Computed values

1. OH-terminated m-ZrO$_{2}$(-111) (4.5 bridging OH nm⁻²), surface Zr atom (bonded to 6 O, and to N of the adsorbate; 1.5 Å below the adsorbate-free surface's top heavy atom) beside intact adsorbed SiMe3(NMe2), surface coverage 0.75 nm⁻²: PBEsol ΔSCF on r²SCAN+rVV10 geometries (remark: its lab check passed, but had no case like this; its calibration, in a metal, may not carry over; a bond of the surface opens; less sure for a transition metal in a compound) Zr 3d5/2 core ionization energy (relative to the vacuum level of the surface with no adsorbate, calibrated using one experimental peak) 185.69 eV